Simulation summary

Task: estimate the r²SCAN+rVV10 result for a free-standing 2D crystal of InGaS₂ (fixed InGaSe₂ cell).
Answer: CBM effective mass 0.22 m0

Q: What does PBEsol give for Mg₂Cd₄HgSe₇ (R3m, #160)?
A: The CBM effective mass is 0.05 m0.

Task: estimate the r2SCAN result for Zn₂SnSiO₆ (R3, #146).
Answer: CBM effective mass 0.28 m0

Experiment gives unstrained BaTiO3 (P4mm) an electron mass of 6.5 m_e.
Task: estimate the GLLB-SC result for rhombohedral BaTiO3 (R3m) (+2.4% biaxial strain in the (0001) plane, other dimensions held).
Answer: CBM effective mass 2.52 m0

Task: estimate the PBE result for SnGeSiS₆ (P2, #3).
Answer: CBM effective mass 0.21 m0

Q: What does PBEsol give for Li₂BiPF₁₂ (P1̄, #2) (fixed Li₂BiAsF₁₂ cell)?
A: The CBM effective mass is 2.05 m0.

Q: What does LDA give for CaB2SnO6 (R-3)?
A: The CBM effective mass is 0.70 m0.

Task: estimate the PBE result for Na2TaNbO6 (R-3) (remark: doubtful).
Answer: CBM effective mass 0.48 m0

Q: What does LDA give for CaMgAsI (Pmm2, #25)?
A: The CBM effective mass is 0.20 m0.

Task: estimate the LDA result for MgZn₅O₆ (P3m1, #156) (fixed CdZn₅O₆ cell).
Answer: CBM effective mass 0.16 m0

Task: estimate the r²SCAN+D3(BJ) result for ScInO₃ (Cm, #8).
Answer: CBM effective mass 0.35 m0

Q: What does SCAN give for Cd₄SSe₂Te (Pm, #6)?
A: The CBM effective mass is 0.09 m0.

Task: estimate the r²SCAN+rVV10 result for GaTaAs2Br2 (Pm) (remark: doubtful).
Answer: CBM effective mass 1.26 m0

Task: estimate the PBEsol result for YScInN₃ (Imm2, #44) (applied [001]–[100] shear of +3.6%).
Answer: CBM effective mass 0.38 m0

Q: What does PBEsol give for strontium lanthanum gallate (I4mm, #107) ((110) in-plane biaxial strain of +1.5%, no out-of-plane cell relaxation)?
A: The CBM effective mass is 0.67 m0.

Task: estimate the PBE result for TiSi2O6 (C2) (-3% biaxial strain in the (001) plane, other dimensions held) (remark: doubtful).
Answer: CBM effective mass 7.12 m0

Q: What does PBE give for Ba₂TiSnO₆ (P4/mmm, #123) (P = 12 GPa) (remark: doubtful)?
A: The CBM effective mass is 0.66 m0.

Task: estimate the PBE result for SnSiO₄ (P2₁, #4) (-0.75% [001] uniaxial strain).
Answer: CBM effective mass 0.62 m0

Task: estimate the PBEsol result for GeZrO₄ (P2₁/m, #11).
Answer: CBM effective mass 1.24 m0

Q: What does AM05 give for Ga₂AlN₃ (Cm, #8)?
A: The CBM effective mass is 0.22 m0.

Task: estimate the PBEsol result for scandium orthoaluminate (I4/mcm, #140).
Answer: CBM effective mass 1.18 m0

Task: estimate the PBE result for thallium tetrachlorozincate (P2₁, #4).
Answer: CBM effective mass 0.85 m0

Task: estimate the rev-vdW-DF2 result for Se5S (P1) (+2% uniaxial strain along [001]).
Answer: CBM effective mass 0.15 m0

Task: estimate the AM05 result for BiAlO₃ (R3m, #160) (-0.75% [112̄0] uniaxial strain).
Answer: CBM effective mass 0.30 m0